{"compound": "P42/nmc tetragonal ZrO2 containing 25% cerium on the metal sites", "system": "unstressed, disorder represented by a single Zr24Ce8O64 quasirandom cell", "method": "DFT-r2SCAN", "remark": "not checked against measurements", "average high-frequency dielectric constant ε∞": 5.57}
{"compound": "(2×1)-reconstructed Si(100) with each dimer capped by one OH and one H (OH groups all on the same side of the row)", "system": "reaction Si-H* + aniline → Si-NHPh* + H2, 10 Pa gas pressure, 1.18 nm² cell", "method": "transition-state theory on rev-vdW-DF2//r2SCAN+rVV10", "remark": "this method missed its lab check on sticking probabilities; with estimated vibrations", "base-10 logarithm of the unimolecular rate constant from the adsorbed state in s⁻¹ at 250 °C": -3.7}
{"compound": "reaction Mo((CH3)3CN)(N(CH3)2)* → Mo((CH3)3CN)* + N(CH3)2* on Mo/N-terminated β-Mo2N(001)", "method": "harmonic transition-state theory on optB88-vdW//rev-vdW-DF2", "remark": "the same calculation in rev-vdW-DF2 missed its lab check on barriers; the program warned about an electronic state", "decadic logarithm of the forward rate coefficient in s⁻¹ at 200 °C": -0.6, "decadic logarithm of the forward rate coefficient in s⁻¹ at 300 °C": 1.7, "decadic logarithm of the forward rate coefficient in s⁻¹ at 400 °C": 3.4, "log₁₀(k_−1/s⁻¹), reverse step, per site with θ = 1 for each reacting adsorbate, T = 300 °C": 11.4}
{"compound": "perovskite-phase CaTiO3 with Ca and O vacancies (1 and 1, respectively, per 8 formula units)", "system": "stress-free P1 structure, lowest-energy arrangement identified", "method": "HSE06 on r2SCAN+rVV10 geometries", "remark": "not checked against measurements; functionals give different space groups", "calculated band gap [eV]": 4.07}
{"compound": "wurtzite Zn0.67Mg0.33O with Ce on 2.08% of the cation sites and compensating vacancies on 2.08% of the cation sites", "system": "stress-free, one quasi-random Zn30Mg16CeO48 cell, single domain", "method": "DFT (LDA)", "remark": "not checked against measurements", "C11 [GPa]": 189, "C12 [GPa]": 111, "C13 [GPa]": 99, "C33 [GPa]": 193, "C44 [GPa]": 37}
{"compound": "polar orthorhombic (Pca21) HfO2 with Ca on 3.12% of the cation sites and compensating vacancies on 1.56% of the O sites", "system": "film orientation (001), biaxial strain +2%, one Hf31CaO63 SQS, switching path: uniform, via Pbcm, oxygen through the cation planes", "method": "r2SCAN+rVV10", "remark": "not checked against measurements", "ferroelectric switching barrier [meV per formula unit]": 167.5, "reaction energy of polarization switching, E_final − E_initial, without dopant rearrangement [meV per formula unit]": 0.0, "spontaneous polarization Ps (half the switched charge along c) [μC/cm2]": 69.2}
{"compound": "the reaction CH3NH* → CH3* + NH* on Mo(111)", "method": "harmonic transition-state theory on optB88-vdW//rev-vdW-DF2", "remark": "the same calculation in rev-vdW-DF2 missed its lab check on barriers", "decadic logarithm of the forward rate coefficient in s⁻¹ at 200 °C": -2.4, "decadic logarithm of the forward rate coefficient in s⁻¹ at 300 °C": 0.3, "decadic logarithm of the forward rate coefficient in s⁻¹ at 400 °C": 2.3, "log₁₀(k_−1/s⁻¹), reverse step, per site with θ = 1 for each reacting adsorbate, T = 300 °C": -5.2}
{"compound": "hydrogen interstitial in a-Ga2O3", "system": "model 8 (180 atoms/cell)", "method": "HSE06 (relaxed in HSE06) + transition-state theory with r2SCAN prefactors", "remark": "a learned potential made the glass; the activation energy is too high, to judge by measurements", "Ea of defect diffusion in charge state +1, 100–400 °C [eV]": 1.28, "log D0 (base 10, D0 in cm²/s) from the Arrhenius relation D = D0 exp(-Ea/kT), q = +1, 100 to 400 °C": -1.8}
{"compound": "gaseous SnCl2(OH2)", "system": "name: aquadichlorotin", "method": "ωB97M-V//ωB97X-D3(BJ)", "remark": "not checked against measurements", "vertical ionization potential [eV]": 9.74, "adiabatic IP [eV]": 9.13, "vertical EA [eV]": 0.26, "adiabatic electron affinity (optimised anion fragmented but still loosely held together) [eV]": 1.38, "VDE (anion optimizes to a loose complex of fragments) [eV]": 2.13}
{"compound": "gaseous SiF(NMe2)3⁺", "system": "doublet, cation of: tris(dimethylamino)fluorosilane", "method": "ωB97X-D3(BJ)", "zero-point energy [eV]": 6.890}
{"compound": "solid Ru(C11H19Si)2 (C11H19Si has SMILES CC(C)(C)[Si](C)(C)[c-]1cccc1)", "system": "molecular crystal, space group Pbcn, 4 formula units per primitive cell, hypothetical packing copied from the Fe analogue", "method": "r2SCAN-D4//rev-vdW-DF2", "remark": "the same calculation in rev-vdW-DF2 missed its lab check on differences between like compounds", "electronic sublimation energy (no vibrational corrections) [kJ/mol]": 118.1, "estimated sublimation enthalpy ΔH_sub at 298 K (static ΔE_sub − 2RT) [kJ/mol]": 113.1, "D4 dispersion contribution to the static sublimation energy [kJ/mol]": 88.0}
{"compound": "clean W(110)", "system": "C atom (in C8H10O2Ru; bonded to 3 C and Ru; one of 2 alike) of reacted tricarbonyl(2,3-dimethylbutadiene)ruthenium (split into C8H10O2Ru (on W) and CO (on W)), surface concentration Γ = 0.88 nm⁻²", "method": "r2SCAN+rVV10", "remark": "other products may be lower", "shortest C-C bond distance [Å]": 1.41, "longest C-C bond distance [Å]": 1.50, "r(C-Ru) [Å]": 2.22, "height z (z = 0 at the top heavy atom of the adsorbate-free surface) [Å]": 4.2}
{"compound": "dissociative attachment process e + SiHFBrI → F + SiHBrI⁻ in the gas phase", "method": "r2SCAN-D4//ωB97X-D3(BJ)", "remark": "not checked against measurements", "Eth (thermochemical, 0 K) [eV]": 3.76}
{"compound": "α-quartz SiO2", "space_group": "P3221", "system": "O monovacancy next to a substitutional B impurity at the Si site, charge 0, spin 1/2, about C1 symmetry, nucleus: O with 1 B at 1.37 Å and 1 Si at 1.62 Å, 4.02 Å from the atom with the most spin", "method": "DD-PBE0 on HSE06 geometries", "Fermi contact hyperfine coupling a_iso of ¹⁷O [MHz]": -3.56, "uniaxial hyperfine constant b of the oxygen-17 nucleus (A∥ = a + 2b) [MHz]": -0.64, "¹⁷O quadrupolar coupling constant CQ [MHz]": -6.00, "net unpaired spin inside the atomic Voronoi polyhedron [electrons]": 0.008}
{"compound": "Cu", "space_group": "Fm-3m", "system": "one helium atom captured by a single vacancy, He coordinated by 12 Cu, vacancy formation energy included, referenced to He gas", "method": "PBEsol on rescaled r2SCAN geometries", "remark": "not checked against measurements", "solution energy without ZPE correction [eV]": 2.79, "solution energy E_sol with r²SCAN ZPE [eV]": 2.86}
{"compound": "NbAu2", "space_group": "P6/mmm", "system": "r2SCAN structure", "method": "r2SCAN + Boltzmann transport with a constant mean free path", "remark": "not checked against measurements; the lattice has imaginary phonons at 295 K in one or more functionals", "transverse orbital magnetoresistance Δρ/ρ at Bλ = 100 T nm (averaged over three axes) [%]": 0.78, "transverse orbital magnetoresistance Δρ/ρ at Bλ = 1000 T nm (averaged over three axes) [%]": 33, "ordinary (orbital) longitudinal magnetoresistance averaged over three axes at a field–mean-free-path product of 100 T nm [%]": 0.14, "ordinary (orbital) longitudinal magnetoresistance averaged over three axes at a field–mean-free-path product of 1000 T nm [%]": 2.5}
{"compound": "amorphous In-Ga-Zn oxide (In:Ga:Zn = 4:1:1)", "system": "O atom (bonded to 2 In, 1 Ga and 1 Zn; 2.59 Å from the defect) at interstitial H (charge +1; as a hydroxyl; nearest metals Zn at 2.2 Å, Zn at 2.3 Å, In at 2.7 Å, In at 2.7 Å and In at 2.8 Å)", "method": "DFT-r2SCAN", "remark": "not checked against measurements; a learned potential made the glass; includes a lasting rearrangement of the glass; without the cell's charged background, about 0.2 eV higher per unit of positive charge; with the core hole its sign may differ", "initial-state contribution to the O 1s binding energy shift from the average over O atoms in the defect-free film [eV]": 0.53, "initial-state O 1s core-level shift (CLS) from the same atom's binding energy in the pristine structure [eV]": 0.16}
{"compound": "CH3 adsorbed on Al-terminated γ-TiAl(110)", "system": "lateral cell area: 1.37 nm²", "method": "rev-vdW-DF2", "remark": "the surface itself rearranges; at best metastable in rev-vdW-DF2; may be far too high, as forms that rebuild the surface were set aside", "work function for an areal density of 12.4 adsorbates per nm² [eV]": 4.32, "average Bader charge per adsorbate at a coverage of 12.4 nm⁻² [e]": -0.81}
{"compound": "amorphous In-Ga-Zn-O (In:Ga:Zn = 2:3:1)", "system": "O vacancy (charge +1; the missing O was bonded to 2 In and 2 Ga; nearest metals In at 2.0 Å, In at 2.4 Å, Ga at 2.4 Å, Ga at 2.7 Å and Zn at 3.1 Å)", "method": "DFT-r2SCAN", "remark": "not checked against measurements; a learned potential made the glass; it may ionize in a larger cell; this form is never the stable one in HSE06", "rms EPR linewidth ΔB_rms (whole pattern, In, Ga and H hyperfine structure) [mT]": 322.4, "rms width of the whole ESR spectrum from In, Ga and H hyperfine coupling with the dominant nucleus omitted [mT]": 53.3, "participation ratio P of the spin distribution (~170-atom cell, whole cell = 1)": 0.062}
{"compound": "gaseous RhCp(C2H4)2⁺", "system": "doublet, cation of: (cyclopentadienyl)bis(ethylene)rhodium", "method": "ωB97X-D3(BJ)", "Hirshfeld spin population on each ethylene ligand": 0.08}
{"compound": "gas-phase reaction WCl4(NH2)2 → WCl4(NH2) + NH2", "method": "PBE0-D3(BJ)", "length of the W-N bond to the dissociating ligand before dissociation [Å]": 1.957, "total Wiberg-Mayer bond order to the leaving ligand": 1.14, "relaxed force constant (1/compliance constant) of the scissile bond [N/m]": 380, "net charge on the dissociating ligand in the undissociated reactant from Bader analysis [e]": -0.33, "De to unrelaxed fragments [kJ/mol]": 306}
{"compound": "free-standing (011) slab of polar orthorhombic (Pca21) HfO2 with 8 cation layers", "system": "polar c axis, NH2⁻ groups added to the positive face and H⁺ ions to the negative face, 1 of each per 37 Å² surface cell", "method": "HSE06 on r2SCAN+rVV10 geometries", "remark": "not checked against measurements; sensitive to the arrangement of H; the k-mesh can miss a band edge", "ionization potential (IP) on the positive-polarization side [eV]": 6.50, "ionization potential (IP) of the negative polar face [eV]": 5.38, "electron affinity (positive polarization face) [eV]": 2.43, "EA (negative polar face) [eV]": 1.31, "calculated band gap (counting any surface states) [eV]": 4.07}
{"compound": "wurtzite GaN alloyed with Ca and Ti at 8.33% and 8.33% of the cation sites, respectively", "system": "unstressed, disorder represented by a single Ga40Ca4Ti4N48 quasirandom cell", "method": "r2SCAN+rVV10", "effective coordination number (ECN) of Ga": 3.9, "average bond length of Ga [Å]": 1.949, "effective coordination number (ECN) of Ca": 4.0, "average bond length of Ca [Å]": 2.254, "effective coordination number (ECN) of Ti": 3.9, "average bond length of Ti [Å]": 1.941}
{"compound": "an isolated pair of neutral Na and Pt atoms", "system": "lowest electronic state found, relative to the separate atoms", "method": "scalar-relativistic r2SCAN", "remark": "not checked against measurements", "interaction energy at a separation of 0.25 Å [eV]": 8170.2, "interaction energy at a separation of 0.3 Å [eV]": 5218.6, "interaction energy at a separation of 0.35 Å [eV]": 3501.5, "interaction energy at a separation of 0.4 Å [eV]": 2445.0, "interaction energy at a separation of 0.45 Å [eV]": 1750.6, "interaction energy at a separation of 0.5 Å [eV]": 1272.4}